formula	system	functional	remark	result
β-Si3N4(0001) with surface group densities of 6.0 nm⁻² for NH2 and 6.0 nm⁻² for NH	etch step (*N)2(*NH)SiCl + H2O(g) → (*N)2SiCl(OH)···*NH2 (H2O adding across the Si-N back bond (to *NH)), simulation box with 1.50 nm² in-plane area	HSE06-D3(BJ)//r²SCAN+rVV10 with a CCSD(T) cluster correction	r2SCAN+rVV10 missed its lab check on barriers	intrinsic activation barrier (referenced to the adsorbed reactants) 2.04 eV; ETS (relative to separated reactants) 1.64 eV
Si(100)-(2×1), with one H on each dimer atom	etch step (*Ge)2(*GeH)SiF + HF(g) + H2O(g) → (*Ge)2SiF2 + *GeH2 + H2O(g) (HF breaking the Si-Ge dimer bond, with H2O as the proton's relay; Ge in place of three of the site's Si neighbours), 1.18 nm² cell	r²SCAN+rVV10	this method missed its lab check on barriers; a higher saddle may lie on the way; a lower path may exist; the saddle covers only a later part of the step	ΔE‡ relative to the adsorbed state 0.83 eV; ETS relative to the separated reactants 0.00 eV
SiOCH model surface of methylated a-SiO2 (2.8 Si-CH3/nm², 1.4 OH/nm²)	reaction O-H* + Hf(MeCp)2Me(OMe) → O-Hf(MeCp)2Me* + MeOH (Hf(MeCp)2Me(OMe) = methoxo(methyl)bis(methylcyclopentadienyl)hafnium), 1.45 nm² of surface per supercell	HSE06-D3(BJ)//r²SCAN+rVV10	r2SCAN+rVV10 missed its lab check on barriers; one patch of a glass that a learned potential made; the slab may have a lower form	ΔE‡ (from the adsorbed state) 0.57 eV; apparent activation energy relative to the separated reactants -0.64 eV
aminated monoclinic HfO2(001), with 3.8 bridging NH2 and 3.8 bridging OH per nm²	etch step *Hf + *OH + HCl(g) + H2O(g) → *Hf-Cl + H2O(g) + H2O(g) (HCl turning OH into H2O, with H2O as the proton's relay), 1.06 nm² cell	r²SCAN+rVV10	not checked against measurements; a barrierless path may exist; the surface is metastable, as it has a lower form	ΔE‡ relative to the adsorbed state 0.01 eV; ETS relative to the separated reactants -0.87 eV
clean ruthenium (0001) surface	reaction FC6H4NH2 → C6H5FN* + H* (by C-H scission), 1.01 nm² of surface per supercell	rev-vdW-DF2//r²SCAN+rVV10	r2SCAN+rVV10 missed its lab check on barriers	ΔE‡ (from the adsorbed state) 0.88 eV; apparent activation energy relative to the separated reactants -2.02 eV
clean (10-10)-oriented GaN surface	reaction NH3(g) → NH2* + H* (dissociative adsorption; NH2 goes to the Ga atom and H to the N atom) at two bonded surface atoms (bare Ga and bare N), slab model with a 1.32 nm² lateral cell	rev-vdW-DF2//r²SCAN+rVV10	r2SCAN+rVV10 missed its lab check on barriers	transition-state energy relative to the adsorbed state 0.83 eV; TS energy vs. separated reactants -0.68 eV
clean (111) surface of copper	etch step HCl(g) → Cl (on 3 Cu) + H (on 3 Cu) (HCl breaking its H-Cl bond), periodic surface cell, 0.88 nm² in area	rev-vdW-DF2//r²SCAN+rVV10	not checked against measurements	ΔE‡ relative to the adsorbed state 0.23 eV; ETS relative to the separated reactants 0.06 eV; activation barrier in the reverse direction 1.28 eV; effective activation energy Ea,eff (largest uphill climb from any state to a later one) 0.23 eV
hydrogen-covered germanium (110) surface	reaction SiHCl3(g) + H* → SiHCl2* + HCl(g) (exchange with a surface group; the two bonds swap partners) at a surface Ge atom, slab model with a 1.36 nm² lateral cell	rev-vdW-DF2//r²SCAN+rVV10	not checked against measurements	transition-state energy relative to the adsorbed state 2.04 eV; TS energy vs. separated reactants 1.78 eV; backward barrier from the adsorbed products 1.44 eV; overall kinetic barrier for reaction and desorption (largest cumulative climb between any state and a later one) 2.04 eV
H/Si(001)-(2×1), H-covered everywhere but the reaction site	reaction Si2H5* + H* → SiH2* + SiH4(g) (elimination from an adsorbed fragment; the group's SiH3 leaves with the other site's H) at neighbouring atoms of two dimers in one row (Ge-Si2H5 and Ge-H), slab model with a 2.36 nm² lateral cell	rev-vdW-DF2//r²SCAN+rVV10	not checked against measurements	Ea 2.19 eV; backward barrier from the adsorbed products 1.50 eV
clean tungsten (110) surface	reaction [C2H3O2]* + MoOF4 → F* + [C2H3O2]MoOF3* at a full inhibitor layer of acetic acid (bound by AcOH → C2H3O2* + ½ H2; 7.4 per nm²), 1.48 nm² of surface per supercell	rev-vdW-DF2//r²SCAN+rVV10	not checked against measurements; a higher saddle may lie on the way; from a constrained structure, not a true saddle; the adsorbed precursor is ionized, so this holds only at about one per cell	ΔE‡ (from the adsorbed state) 2.52 eV
clean (110)-oriented InAs surface	reaction Al (adatom) + In (top layer) → Al (top layer) + In (adatom) (an adatom's exchange into the top layer), slab model with a 1.57 nm² lateral cell	HSE06-D3(BJ)//r²SCAN+rVV10	not checked against measurements; its electronic state is in doubt	Ea 0.66 eV; ΔE‡_rev 1.52 eV
β2(2×4) reconstruction of otherwise bare GaAs(001)	reaction Ga(CH3)2* → GaCH3* + CH3* (decomposition of an adsorbed fragment; the group's CH3 moves to a surface Ga atom that is two bonds from its site, and its Ga atom bonds to a surface As atom that is bonded to its site) at a threefold atom at the trench's edge and the dimer atom that it bears (Ga-CH3 and As-Ga(CH3)2), slab model with a 2.55 nm² lateral cell	HSE06-D3(BJ)//r²SCAN+rVV10	r2SCAN+rVV10 missed its lab check on barriers; the surface rearranged as it relaxed	Ea 1.27 eV; ΔE‡_rev 0.91 eV
clean (0001) surface of cobalt	etch step CHF3(g) → CHF2 (on 2 Co) + F (on 3 Co) (CHF3 breaking its C-F bond), periodic surface cell, 0.84 nm² in area	r²SCAN+rVV10	not checked against measurements	ΔE‡ relative to the adsorbed state 1.35 eV; ETS relative to the separated reactants 1.11 eV; activation barrier in the reverse direction 1.85 eV; effective activation energy Ea,eff (largest uphill climb from any state to a later one) 1.35 eV